First-principles data

Formula	Symmetry	Case	Method	Remark	Wire-grid polarizer transmittance at 248 nm [%]	Optical constant n of the film at a wavelength of 248 nm	Film k at 248 nm
Bi2O2S	Pnnm	gap: HSE06, wavelength: 248, period: 100, width: 30, height: 150	an index that was given by hand	with an index that was given by hand	41	2.78	1.60